DFT results

Crystal	Symmetry	Case	Method	Remark	Result
monoclinic Pd5Ge	No. 12	-	r2SCAN meta-GGA	-	B_0 170 GPa
B-type Dy2O3	-	K interstitial	r2SCAN meta-GGA	may include the filling of a band	K–host binding energy for a single guest atom -5.02 eV; voltage on addition of one K atom -5.02 V
KCu2AsS3	P-1	-	r2SCAN meta-GGA	-	crystal density 3.89 g/cm^3; energy relative to competing phases 12 meV per atom; E_coh 3.47 eV per atom
M-HoTaO4	-	-	HSE06 hybrid DFT	4f levels left out	calculated direct band gap 5.91 eV; calculated E_g^SOC 5.71 eV
orthorhombic TaB	No. 63	(131) surface	r2SCAN+rVV10	-	surface energy per unit area 3.97 J m-2
cubic CaHfIr2	No. 225	(331) surface	r2SCAN meta-GGA	-	work function Φ 3.39 eV
triclinic CuHg8Cd3Te12	No. 1	-	r2SCAN+rVV10	-	net magnetic moment μ 0.00 Bohr magnetons per atom
langasite-type Ba3Zn3(TeO6)(PO4)2	-	-	derived from HSE06, and from the study of self-trapping (r2SCAN+rVV10, with the carrier's self-interaction removed), with any spin-orbit correction	-	calculated separation of the self-trapped hole level from the CBM (any SOC correction included in the gap) 3.36 eV
tetragonal Bi31CoO32Se16	No. 99	(001) surface	r2SCAN meta-GGA	-	surface energy per unit area 0.45 J m-2
HfNiGa	P-62m	(11-21) surface	the study of adsorption in HSE06 (starting from r2SCAN's structures)	-	hybrid-DFT (HSE06) adsorption energy for *H -1.196 eV
MnCoAl	I4mm	-	r2SCAN meta-GGA	-	average vacancy-set energy 1.60 eV
monoclinic SnSiO3	No. 13	-	HSE06 hybrid DFT	-	formation energy -2.22 eV per atom
Zn2P2S6	R-3	gap: HSE06	the Bethe-Salpeter equation (on r2SCAN's bands, from HSE06's gap)	-	first bright exciton energy (based on the HSE06 gap) 3.40 eV
tetragonal HfCu2	No. 139	-	r2SCAN meta-GGA	the magnetic order is undecided	net magnetic moment μ 0.07 Bohr magnetons per atom
rhombohedral La3RhO6	No. 148	-	HSE06 hybrid DFT	-	atomic volume 15.4 Å³/atom
rhombohedral LuGa(BO3)2	No. 148	-	r2SCAN+rVV10	-	atomic volume 9.8 Å³/atom